First-principles data

Mg0.25Ni0.75WO4 (P2/c), disordered solid solution | r²SCAN+U | ΔH_f -2.1 eV atom⁻¹